Calculated properties

formula; symmetry; functional; remark; energy of mixing from K2S2O5 and Na2S2O5 in the P21/m structure [meV/atom]
K3NaS4O10; Pm, No. 6; DFT-r2SCAN; doubtful: the cell and its end members may not have kept one structure; 4.804